Relaxed structures from a DFT study of the etch step (*Si)2(*SiH)Si• + IF5(g) → (*Si)2(*SiH)SiF + IF4(g) (the dangling bond taking F from IF5) on Si(100)-(2×1), with one H on each dimer atom

They can include metastable forms, forms that only their symmetry keeps from distorting, and reference structures, such as a clean host or a free molecule. Many lattices were held, and may come from another functional. Learned potentials proposed many of the starting structures, and made any amorphous part.

A slab (5 F, 23 H, 1 I and 56 Si atoms, net moment 1 μB), relaxed in r2SCAN+rVV10 with the first 32 atoms held:
85
Lattice="10.8715 0 0 0 10.8715 0 0 0 27.5" pbc="T T F"
H 0.806 0.806 6.005
H 6.239 0.804 6
H 1.912 1.912 6.005
H 7.35 1.914 6
H 3.524 3.524 6.005
H 8.957 3.522 6
H 4.63 4.63 6.005
H 10.068 4.632 6
H 0.804 6.239 6
H 6.242 6.242 6.005
H 7.348 7.348 6.005
H 1.914 7.35 6
H 3.522 8.957 6
H 8.959 8.959 6.005
H 4.632 10.068 6
H 10.066 10.066 6.005
Si 0 0 6.928
Si 5.436 0 6.928
Si 2.718 2.718 6.928
Si 8.154 2.718 6.928
Si 0 5.436 6.928
Si 5.436 5.436 6.928
Si 2.718 8.154 6.928
Si 8.154 8.154 6.928
Si 4.077 1.359 8.287
Si 9.513 1.359 8.287
Si 1.359 4.077 8.287
Si 6.795 4.077 8.287
Si 4.077 6.795 8.287
Si 9.513 6.795 8.287
Si 1.359 9.513 8.287
Si 6.795 9.513 8.287
Si 8.129 0.025 9.642
Si 5.457 2.697 9.643
Si 10.85 2.741 9.641
Si 8.178 5.413 9.639
Si 2.694 5.459 9.643
Si 0.022 8.131 9.642
Si 5.413 8.175 9.641
Si 2.742 10.847 9.638
Si 1.36 1.357 10.91
Si 4.075 4.079 10.918
Si 6.797 6.795 10.912
Si 9.511 9.513 10.914
Si 6.794 1.362 11.082
Si 9.515 4.08 11.077
Si 1.356 6.795 11.081
Si 4.076 9.511 11.076
Si 0 0.001 12.223
Si 2.717 2.717 12.229
Si 5.438 5.435 12.23
Si 8.151 8.155 12.228
Si 8.159 2.725 12.476
Si 10.87 5.438 12.485
Si 2.714 8.155 12.477
Si 5.432 10.869 12.475
Si 9.595 1.292 13.71
Si 4 1.43 13.716
Si 1.429 3.999 13.72
Si 6.727 4.156 13.72
Si 4.153 6.729 13.714
Si 9.429 6.871 13.725
Si 6.863 9.437 13.716
Si 1.286 9.597 13.717
Si 2.21 0.511 14.938
Si 0.506 2.21 14.943
Si 4.942 3.214 14.928
Si 3.255 4.904 14.866
Si 7.638 5.952 14.945
Si 5.935 7.653 14.943
Si 10.343 8.688 14.908
Si 8.646 10.386 14.92
H 2.588 0.129 16.331
H 0.122 2.57 16.338
H 5.311 2.845 16.325
F 0.169 5.526 16.302
H 8.012 5.582 16.343
H 5.545 8.022 16.336
H 10.695 8.355 16.328
H 8.283 10.754 16.321
F 2.091 6.998 17.398
I 0.518 6.18 18.048
F 1.608 4.719 18.09
F 10.136 4.935 18.705
F 1.177 6.4 19.798

A slab (5 F, 23 H, 1 I and 56 Si atoms, net moment 1 μB), relaxed in r2SCAN+rVV10 with the first 32 atoms held:
85
Lattice="10.8715 0 0 0 10.8715 0 0 0 27.5" pbc="T T F"
H 0.806 0.806 6.005
H 6.239 0.804 6
H 1.912 1.912 6.005
H 7.35 1.914 6
H 3.524 3.524 6.005
H 8.957 3.522 6
H 4.63 4.63 6.005
H 10.068 4.632 6
H 0.804 6.239 6
H 6.242 6.242 6.005
H 7.348 7.348 6.005
H 1.914 7.35 6
H 3.522 8.957 6
H 8.959 8.959 6.005
H 4.632 10.068 6
H 10.066 10.066 6.005
Si 0 0 6.928
Si 5.436 0 6.928
Si 2.718 2.718 6.928
Si 8.154 2.718 6.928
Si 0 5.436 6.928
Si 5.436 5.436 6.928
Si 2.718 8.154 6.928
Si 8.154 8.154 6.928
Si 4.077 1.359 8.287
Si 9.513 1.359 8.287
Si 1.359 4.077 8.287
Si 6.795 4.077 8.287
Si 4.077 6.795 8.287
Si 9.513 6.795 8.287
Si 1.359 9.513 8.287
Si 6.795 9.513 8.287
Si 8.129 0.025 9.642
Si 5.456 2.697 9.644
Si 10.851 2.74 9.642
Si 8.179 5.412 9.64
Si 2.695 5.458 9.644
Si 0.023 8.129 9.641
Si 5.414 8.174 9.641
Si 2.742 10.846 9.639
Si 1.363 1.357 10.912
Si 4.074 4.077 10.922
Si 6.797 6.792 10.913
Si 9.512 9.512 10.911
Si 6.794 1.362 11.082
Si 9.517 4.08 11.078
Si 1.357 6.792 11.082
Si 4.076 9.51 11.077
Si 0 0.001 12.221
Si 2.718 2.716 12.236
Si 5.436 5.436 12.232
Si 8.152 8.155 12.225
Si 8.159 2.725 12.476
Si 0 5.435 12.488
Si 2.715 8.152 12.479
Si 5.431 10.87 12.476
Si 9.596 1.29 13.709
Si 4.002 1.428 13.722
Si 1.43 3.997 13.729
Si 6.725 4.154 13.719
Si 4.15 6.725 13.721
Si 9.429 6.871 13.722
Si 6.865 9.438 13.712
Si 1.285 9.594 13.715
Si 2.21 0.503 14.942
Si 0.507 2.204 14.947
Si 4.945 3.213 14.934
Si 3.252 4.904 14.884
Si 7.636 5.952 14.939
Si 5.937 7.655 14.938
Si 10.342 8.686 14.908
Si 8.646 10.386 14.921
H 2.578 0.107 16.334
H 0.119 2.556 16.342
H 5.327 2.838 16.327
F 0.103 5.435 16.28
H 8.004 5.584 16.339
H 5.563 8.033 16.333
H 10.697 8.347 16.325
H 8.285 10.762 16.321
F 1.878 6.902 17.591
I 0.243 6.084 18.056
F 1.323 4.625 18.223
F 9.798 4.833 18.564
F 0.691 6.306 19.871

A slab (5 F, 23 H, 1 I and 56 Si atoms, net moment 1 μB), relaxed in r2SCAN+rVV10 with the first 32 atoms held:
85
Lattice="10.8715 0 0 0 10.8715 0 0 0 27.5" pbc="T T F"
H 0.806 0.806 6.005
H 6.239 0.804 6
H 1.912 1.912 6.005
H 7.35 1.914 6
H 3.524 3.524 6.005
H 8.957 3.522 6
H 4.63 4.63 6.005
H 10.068 4.632 6
H 0.804 6.239 6
H 6.242 6.242 6.005
H 7.348 7.348 6.005
H 1.914 7.35 6
H 3.522 8.957 6
H 8.959 8.959 6.005
H 4.632 10.068 6
H 10.066 10.066 6.005
Si 0 0 6.928
Si 5.436 0 6.928
Si 2.718 2.718 6.928
Si 8.154 2.718 6.928
Si 0 5.436 6.928
Si 5.436 5.436 6.928
Si 2.718 8.154 6.928
Si 8.154 8.154 6.928
Si 4.077 1.359 8.287
Si 9.513 1.359 8.287
Si 1.359 4.077 8.287
Si 6.795 4.077 8.287
Si 4.077 6.795 8.287
Si 9.513 6.795 8.287
Si 1.359 9.513 8.287
Si 6.795 9.513 8.287
Si 8.13 0.025 9.639
Si 5.455 2.691 9.648
Si 10.847 2.744 9.638
Si 8.181 5.411 9.642
Si 2.693 5.46 9.638
Si 0.025 8.123 9.642
Si 5.41 8.178 9.638
Si 2.74 10.859 9.65
Si 1.343 1.378 10.936
Si 4.068 4.091 10.927
Si 6.796 6.797 10.906
Si 9.511 9.509 10.905
Si 6.797 1.359 11.085
Si 9.518 4.07 11.08
Si 1.364 6.784 11.083
Si 4.075 9.515 11.08
Si 2.757 2.69 12.237
Si 5.453 5.431 12.226
Si 8.146 8.16 12.218
Si 10.869 10.858 12.223
Si 8.169 2.711 12.483
Si 0.005 5.423 12.478
Si 2.72 8.146 12.475
Si 5.441 10.865 12.48
Si 9.593 1.26 13.714
Si 4.012 1.424 13.744
Si 6.744 4.153 13.714
Si 4.17 6.721 13.702
Si 9.427 6.88 13.701
Si 6.871 9.43 13.723
Si 1.283 9.576 13.706
Si 1.135 4.288 14.273
Si 2.225 0.472 14.938
Si 4.983 3.198 14.939
Si 7.655 5.945 14.943
Si 5.948 7.639 14.942
Si 10.366 8.656 14.931
Si 8.661 10.355 14.941
Si 0.497 2.125 14.992
Si 3.318 4.921 14.956
F 0.368 5.16 15.496
H 2.6 0.074 16.324
H 5.356 2.846 16.338
H 8.025 5.557 16.331
H 5.55 8.019 16.327
H 10.762 8.29 16.319
H 8.285 10.745 16.329
H 0.059 2.321 16.406
F 3.079 5.388 16.491
F 9.518 4.131 17.924
I 10.709 5.671 18.131
F 0.815 7.245 18.732
F 9.904 5.787 19.808
